Calculated properties

Compound, Space group, System, Theory, Remark, Result
Mo6SbAs, "Pm-3, no. 200", -, r2SCAN, -, formation energy from the elements 0.07 eV per atom
Zn3P2O8, P-1, -, PBEsol+U, -, electron effective mass m* 0.42 m0
A15 Cr3Rh, -, "chromium-site vanadium, 1 of 24 replaced", MACE-MPA-0 (machine-learned potential), -, substitution energy -0.52 eV
CdSn3Te4, "P4/mmm, no. 123", "(110) facet, d_slab = 15.5 Å", r2SCAN, -, electron work function 4.36 eV
Ta2Se, P4/nmm, "Zr substituting for Ta (14-fold site), 1 in 16", r2SCAN+D3(BJ), -, substitution energy 0.10 eV
Hg3Zn2Te5, Cm, -, r2SCAN, -, lattice parameter a 7.817 Å; b-axis length 4.514 Å; c-axis length 18.67 Å
Be2Cd2Zn3S7, "Cm, no. 8", "neutral beryllium monovacancy (site 1 of 2), 42-atom supercell", PBEsol, "doubtful: the moment doesn't fit the electron count, so bands are partly filled on this k-mesh", M_tot per cell 0.651 μB; max. atomic spin moment ms 0.102 μB
BaMg2SbBi, Cm, -, HSE06, -, calculated bandgap 1.25 eV
SrYBS4, "P2_1/m, no. 11", "boron-site beryllium, 1 of 4 replaced", HSE06, -, substitution energy 0.07 eV
Mg2NiAg, "Fm-3m, no. 225", "(110) facet, d_slab = 4.5 Å", r2SCAN, -, γ_surf 1.02 J/m²
Sc3Ir2Ga4, C2/m, -, r2SCAN, -, formation energy from the elements -0.88 eV per atom
ZrSeTe, -, "neutral Te vacancy in a sheet, 36-atom cell, from the pure elements", PBEsol, -, ΔEf 1.84 eV
Na2LiScCl6, "R3, no. 146", "sodium-site strontium (site 2 of 2), 1 of 6 replaced", r2SCAN+rVV10, -, substitution energy -0.59 eV
Ba2Pd6GaAl, "R-3, no. 148", "(11-20) facet, d_slab = 13.3 Å", HSE06, -, electron work function 3.55 eV
cubic Rb2TiF6, -, "neutral oxygen at an interstitial site, 36-atom supercell", HSE12s, -, calculated largest energy gap near the Fermi level 5.822 eV; calculated energy separation between the highest filled and lowest empty states 5.822 eV
BaTiO3, "C2/c, no. 15", "(110) facet, d_slab = 15.1 Å", PBEsol, -, ionization energy 5.51 eV
YAuO, "P4/nmm, no. 129", -, PBEsol, without LO-TO splitting, ω_max(Γ) 545 1/cm
Ti5Co3, "P6_3/mcm, no. 193", -, r2SCAN, -, electronic density of states near the Fermi level (within about 0.4 eV) 1.062 states/eV per atom
Ba2As, Pnma, "Sn substituting for As, 1 in 8", r2SCAN, -, electronic density of states near the Fermi level (within about 0.4 eV) 0.700 states/eV per atom
Ag2In2SeTe3, "C2, no. 5", -, MACE-MPA-0 (machine-learned potential), -, "polycrystalline shear modulus in the Voigt-Reuss-Hill approximation 11.87 GPa; isotropic Young's modulus in the Voigt–Reuss–Hill (VRH) scheme 32.16 GPa; highest Gamma-point phonon wavenumber of the calculated cell 176.2 1/cm; polycrystalline Poisson's ratio ν (Hill average) 0.354; speed of sound (longitudinal, polycrystalline) 3.059 km s⁻¹; transverse wave speed cT in a polycrystalline solid 1.454 km s⁻¹"
HfZr2TiS8, "P2, no. 3", "sheet, 1-layer", LDA, -, conduction band minimum below the vacuum level 5.75 eV
Ti3InN, "R-3m, no. 166", "titanium-site bismuth, 1 of 21 replaced", PBEsol, -, substitution energy 4.00 eV
BaFeNiP2, C2, "neutral Ba vacancy, 30-atom cell, from the pure elements", HSE06, doubtful: it includes the strain energy of another functional's geometry, ΔEf 3.11 eV
Ca2Mg3Ag, "P6_3/mmc, no. 194", -, PBEsol, -, K0 36 GPa
ZrPdSb, "Pnma, no. 62", "(001) facet, d_slab = 15.8 Å", mBEEF, -, electron work function 3.77 eV
BaCu2P4, "Fddd, no. 70", "(010) facet, d_slab = 7.5 Å", r2SCAN, -, electronic density of states near the Fermi level (within about 0.2 eV) 0.182 states/eV per atom
rock-salt InP, "Fm-3m, no. 225", -, optB88-vdW, -, electronic density of states near the Fermi level (within about 0.4 eV) 0.506 states/eV per atom
NaSrTa2O6, "Cmmm, no. 65", "neutral hydrogen at an interstitial site, 30-atom supercell", r2SCAN, -, electronic density of states near the Fermi level (within about 0.4 eV) 0.157 states/eV per atom
Nb, P63/mmc, "(10-10) surface, 9.4 Å film", r2SCAN, -, average nearest-neighbor distance 2.722 Å; film thickness (nucleus to nucleus) 8.012 Å; min. internuclear distance 2.430 Å
Sn5PbO8, "P2/m, no. 10", -, r2SCAN, -, cell volume per atom 16.8 Å3/atom
Mn3RhN, "P-4m2, no. 115", "rhodium-site aluminum, 1 of 8 replaced", PBEsol+DMFT, -, long-time d-shell moment in the paramagnet (maximum over sites) 3.374 μB; largest instantaneous d-shell moment m_inst 3.584 μB
CoNi2, "C2/c, no. 15", "(010) facet, d_slab = 11.0 Å", r2SCAN, -, average nearest-neighbor distance 2.405 Å; film thickness (nucleus to nucleus) 9.770 Å; min. internuclear distance 2.380 Å